DFT results

Calculations on the reaction Hf(MeCp)2Me2 → Hf(MeCp)2Me* + Me* (Hf(MeCp)2Me2 = dimethylbis(methylcyclopentadienyl)hafnium) on non-crystalline RuO₂ skin on Ru(0001) carrying 3.8 OH groups per nm² (native oxide of ruthenium, modelled) (1.57 nm² slab cell, gas phase at 10 Pa) with transition-state theory on rev-vdW-DF2//r²SCAN+rVV10 (remark: this method missed its lab check on sticking probabilities; its electronic state is in doubt; no saddle was found; one patch of a glass that a learned potential made) yield a log10 of the site-normalised forward rate (s⁻¹) at 250 °C, reverse step neglected of 4.1.

Calculations on the reaction [CHO2]* + HfCl4 → Cl* + [CHO2]HfCl3* at a full inhibitor layer of HCOOH (bound by HCOOH + OH* → CHO2* + H2O; 6.7 per nm²) on amorphous HfO2 with 6.7 OH per nm² (1.19 nm² cell, gas at 10 Pa) with transition-state theory on rev-vdW-DF2//r²SCAN+rVV10 (remark: not checked against measurements; from a constrained structure, not a true saddle; no saddle was found; one patch of a glass that a learned potential made; with estimated vibrations) yield a log10 of the site-normalised forward rate (s⁻¹) at 250 °C, reverse step neglected of 2.5.

Calculations on the reaction MoCl5 → MoCl4* + Cl* at a full inhibitor layer of imidazole (bound by imidazole → C3H3N2* + ½ H2; 6.1 per nm²), less one molecule per cell, on bare W(110) (1.48 nm² cell, gas at 10 Pa) with transition-state theory on rev-vdW-DF2//r²SCAN+rVV10 (remark: not checked against measurements; each molecule is taken to wait as the bound ion; the adsorbed precursor is ionized, so this holds only at about one per cell; the inhibitors move aside, over an unknown barrier; with estimated vibrations) yield a log10 of the site-normalised forward rate (s⁻¹) at 400 °C, reverse step neglected of 4.1.

Calculations on the reaction HfCl4 → HfCl3* + Cl* at a full inhibitor layer of butylphosphonic acid (bound by BuPO3H2 → PC4H10O3* + H*; 2.8 per nm²), less one molecule per cell, on wurtzite CoO(0001) with 5.7 bridging OH per nm² (a model of cobalt's native oxide) (1.40 nm² cell, gas at 10 Pa) with transition-state theory on HSE06-D3(BJ)//r²SCAN+rVV10 (remark: not checked against measurements; from a constrained structure, not a true saddle; no saddle was found; with estimated vibrations) yield a log10 of the site-normalised forward rate (s⁻¹) at 250 °C, reverse step neglected of 4.1.

Calculations on the reaction MoCl5 → MoCl4* + Cl* at a full inhibitor layer of 1,3-diisopropylimidazol-2-ylidene (bound by IiPr → C9H15N2* + ½ H2; 1.7 per nm²) on bare TiN(100) slab (1.78 nm² slab cell, gas phase at 10 Pa) with transition-state theory on r²SCAN+rVV10 (remark: not checked against measurements; its electronic state is in doubt; no saddle was found; the products lie above the transition state; with estimated vibrations) yield a log10 of the site-normalised forward rate (s⁻¹) at 400 °C, reverse step neglected of 4.1.

Calculations on the reaction MoOCl(μ-O)* + H2 → MoHCl(OH)(μ-O)* on Si(100)-(2×1), with one H on each dimer atom, carrying the product of Si-H* + MoO2Cl2 → Si-MoO2Cl* + HCl (with one of its O inserted into a bond of the surface) (1.18 nm² cell, gas at 10 Pa) with transition-state theory on HSE06-D3(BJ)//r²SCAN+rVV10 (remark: not checked against measurements; a barrierless path may exist; a spin crossing wasn't calculated; a structure isn't fully relaxed; its electronic state is in doubt; the path was followed in a higher electronic state; the precursor's own reaction is doubtful) yield a log10 of the site-normalised forward rate (s⁻¹) at 250 °C, reverse step neglected of -5.5.

Calculations on the reaction Ru(EtCp)2 → C14H17Ru* + H* (by C-H scission; Ru(EtCp)2 = bis(ethylcyclopentadienyl)ruthenium) at a full inhibitor layer of 3-hexyne (bound by hexyne + H* → C6H11*; 2.7 per nm²) on native oxide of molybdenum, modeled as amorphous MoO₃ with 4.1 OH per nm² (1.46 nm² slab cell, gas phase at 10 Pa) with transition-state theory on rev-vdW-DF2//r²SCAN+rVV10 (remark: not checked against measurements; a higher saddle may lie on the way; its electronic state is in doubt; no saddle was found; one patch of a glass that a learned potential made; the products lie above the transition state; with estimated vibrations) yield a log10 of the site-normalised forward rate (s⁻¹) at 250 °C, reverse step neglected of -2.2.